Simulation summary

InGaSeTe in R3m, #160, atomically thin sheet, N = 3 layers; optB88-vdW (remark: doubtful); electron affinity 4.9 eV
SrCa₂F₆, film with its surfaces parallel to the (110) planes, approximately 10 Å thick, {111} in cubic notation, with bromine replacing the outermost fluorine; PBE0@PBE; electron affinity 2.6 eV